Computed values

[HSE] AlN (aluminium nitride), Na_Al defect, charge -1, spin 1/2, about Cs symmetry, nucleus: N with 3 Al at 1.80 to 1.82 Å and 1 Na at 2.17 Å, 3.61 Å from the atom with the most spin, mean of 2 alike: isotropic ¹⁴N hyperfine coupling a = 0.83 MHz, axial ¹⁴N hyperfine coupling b (A∥ = a + 2b) = 1.27 MHz, quadrupole coupling eQVzz/h of ¹⁴N = -0.72 MHz, field-gradient asymmetry η = 0.21, net spin on the atom (in its Voronoi cell) = 0.023 electrons, net p spin on the atom (in its PAW sphere) = 0.016 electrons
[PBEsol on HSE06 geometries] zinc-blende boron nitride, Be_B–Be_B center, charge -1, spin 1/2, about C2v symmetry, nucleus: N with 4 B at 1.56 to 1.58 Å, 5.11 Å from the atom with the most spin, mean of 2 alike: isotropic ¹⁴N hyperfine coupling a = 1.30 MHz, axial ¹⁴N hyperfine coupling b (A∥ = a + 2b) = 1.27 MHz, quadrupole coupling eQVzz/h of ¹⁴N = 0.08 MHz, net spin on the atom (in its Voronoi cell) = 0.019 electrons